Calculated properties

RuIr3O8 (Immm), -3% biaxial strain in the (100) plane by PBEsol -> DOS near EF (about ±0.4 eV) 0.442 states/eV per atom, strain-induced change in total energy 30.56 meV atom⁻¹, average of the two in-plane principal stresses (tension taken as positive) -16.03 GPa
Sr4TiGeO8 (Cmmm), same cell size and shape as Sr4SiGeO8 by PBEsol+U -> calculated lowest direct bandgap 3.405 eV
As2SSe2 (C2/m), at 0.5 GPa by r²SCAN+rVV10 -> reciprocal of the direction-averaged inverse hole effective mass 0.439 m_0
InBP2 (P3m1) by PET-OMat-S (machine-learned potential) -> modulus of rigidity (Hill average) 45.56 GPa, Young's modulus (Voigt–Reuss–Hill average) 115.7 GPa, C11 118.3 GPa, C12 40.70 GPa, C13 66.78 GPa, C33 214.1 GPa
Nb3RuMo4 (P4/mmm) by HSE06 -> DOS near EF (about ±0.2 eV) 0.668 states/eV per atom, modulus of rigidity (Hill average) 78.95 GPa, Young's modulus (Voigt–Reuss–Hill average) 214.4 GPa, C11 381.2 GPa, C12 206.4 GPa, C13 169.7 GPa
Ni3Bi2Te2 (C2/m) by PBEsol+DMFT -> calculated energy band gap 0.00 eV
TaGe2 (Pnma), same cell size and shape as MoGe2 by r2SCAN -> Debye characteristic temperature from elastic data 419.1 K
LaYAl2O6 (R32) by PBEsol (remark: doubtful) -> reciprocal of the direction-averaged inverse hole effective mass 0.995 m_0